formula & space group & case & functional & remark & result & lab value \\
\hline
MgZnSSe & P3m1 & ε_biax = +3% in the (0001) plane & PBEsol & - & hole mass (harmonic mean over directions) 0.395 m_e & - \\
WMo3S8 & Pmm2 & +2.4% biaxial strain in the (001) plane & GFN1-xTB (tight binding) & doubtful: it relaxed to a cell whose proportions differ from the given one's by over 8% & hole mass (harmonic mean over directions) 1.097 m_e; energy relative to the unstrained cell 7.221 meV/atom; mean in-plane stress, positive in tension 2.565 GPa & - \\
gamma-GaSe & - & under biaxial strain of +2.4% in the (0001) plane, other dimensions fixed & rev-vdW-DF2 & doubtful: the gap is so narrow that the bands may be inverted & hole mass (harmonic mean over directions) 0.096 m_e & GaSe (phase not stated): hole mass = 0.5 m_e (density-of-states, approximate value, p-type, Hall constant) \\
CsLi₃O₂ & P3̄m1 & - & GLLB-SC & doubtful & hole mass (harmonic mean over directions) 6.090 m_e & - \\
fluorite CaF₂ & - & - & revPBE & - & hole mass (harmonic mean over directions) 2.157 m_e & - \\
scheelite-type YVO₄ & - & - & PBE+U & - & hole mass (harmonic mean over directions) 2.145 m_e & - \\
YScB₄N₆ & Cm & - & r2SCAN & doubtful & hole mass (harmonic mean over directions) 0.809 m_e & - \\
Mg₃Hg₃Se₅S & Cm & - & PBE & - & hole mass (harmonic mean over directions) 0.144 m_e & - \\
GeSiN₂O & Cc & +2% strain applied along the [010] axis & PBEsol & doubtful & hole mass (harmonic mean over directions) 4.532 m_e & - \\
Sc₂BiAlO₆ & R3 & - & RPBE & - & hole mass (harmonic mean over directions) 2.175 m_e & - \\
SnSi₂O₆ & C222 & external pressure of 12 GPa & PBE & - & hole mass (harmonic mean over directions) 1.426 m_e & - \\
Sr₂HfZrO₆ & Amm2 & - & PBEsol & doubtful & hole mass (harmonic mean over directions) 1.308 m_e & - \\
Zr₂HfTiO₈ & P1 & ε_biax = +1% in the (100) plane & LDA & doubtful & hole mass (harmonic mean over directions) 2.473 m_e & - \\
Ag2TaNbO6 & R3 & +1.5% biaxial strain in the (0001) plane & PBE & doubtful & hole mass (harmonic mean over directions) 3.163 m_e & - \\
InAl₂GaS₆ & Cm & - & PBE & doubtful & hole mass (harmonic mean over directions) 1.029 m_e & - \\
Cd2SeS & P-4m2 & - & PBE & - & hole mass (harmonic mean over directions) 0.221 m_e & - \\